DFT results

formula & symmetry & theory & result \\
\hline
Pt8Cd & I4/mmm & r2SCAN & mass per unit volume 19.77 g/cm³; energy relative to the most stable decomposition products 21 meV per atom; cohesive energy 5.28 eV/atom; density of states at the Fermi energy 1.05 per eV per atom \\
FeSrSbO$_{5}$ & P$\bar{1}$ & r2SCAN & mass per unit volume 5.28 g/cm³; cohesive energy 5.02 eV/atom \\